First-principles data

AgSiF₅ (C2/c)
functional: r²SCAN
field gradient Vzz (Ag): -1.26 ×10²¹ V/m²
field gradient's asymmetry (Ag): 0.28
field gradient Vzz (Si): 5.88 ×10²¹ V/m²
field gradient's asymmetry (Si): 0.03

ordered RhSn₀.₂₅Si₀.₇₅ (Pm), 119Sn Mössbauer spectrum
functional: r²SCAN
isomer shift against CaSnO3 or SnO2 (Sn): 1.69 mm/s
quadrupole splitting (Sn): 1.17 mm/s
field gradient Vzz (Sn): -13.0 ×10²¹ V/m²
field gradient's asymmetry (Sn): 0.73

NbPd₇ intermetallic (I4/mmm)
functional: r²SCAN
width of hyperbolic range: 0.00 eV
mean interband ε2 from 800 to 2500 nm: 58

NaH₂SeI (Pmma)
functional: HSE
theoretical band gap: 4.54 eV

CaSb2O(PO4)2 (Pnma)
functional: r²SCAN
electrons per atom (filled shells, Sb 5s): 1.8
band centre from the valence band top (filled shells, Sb 5s): -6.32 eV
electrons per atom (filled shells, Sb 5p): 1.3
band centre from the valence band top (filled shells, Sb 5p): -5.11 eV
electrons per atom (filled shells, P 3p): 1.0
band centre from the valence band top (filled shells, P 3p): -6.06 eV

CBrF3 (P21/c)
functional: r2SCAN+rVV10
field gradient Vzz (C): -1.47 ×10²¹ V/m²
field gradient's asymmetry (C): 0.01
field gradient Vzz (Br): 82.4 ×10²¹ V/m²
field gradient's asymmetry (Br): 0.01
quadrupole coupling size (Br): 615 MHz
highest NQR line (Br): 307 MHz

nickel chromium oxide NiCrO₃ (P1̄)
functional: r2SCAN+U
theoretical least direct gap: 0.80 eV

Ba₂CaBi₂ intermetallic (Cmc2₁)
functional: r2SCAN+rVV10
elastic constant (C44): 12.1 GPa
elastic constant (C55): 19.8 GPa
elastic constant (C66): 21.2 GPa